formula, space group, case, theory, result
PdCoFe, P3m1, -1% uniaxial strain along [0001], DFT (PBEsol), a 2.643 Å; lattice parameter c 6.112 Å; density 9.935 g/cc; mean nearest-neighbour distance 2.467 Å; minimum distance from Fe to its nearest neighbors 2.394 Å; longest Fe–neighbour distance in the first coordination sphere 2.643 Å
Al₂Ta, Fm-3m, -, PET-MAD-S 1.6 (machine-learned potential), average volume per atom 20.0 A^3/atom
GeBiGaTe4, R3m, -, rev-vdW-DF2, a 4.227 Å; lattice parameter c 40.22 Å; density 6.899 g/cc; mean nearest-neighbour distance 2.941 Å; minimum distance from Bi to its nearest neighbors 3.054 Å; longest Bi–neighbour distance in the first coordination sphere 3.268 Å
NbTa₂P₃, P-6, -, r2SCAN meta-GGA, N(E) within ~0.2 eV of EF 0.379 states/eV per atom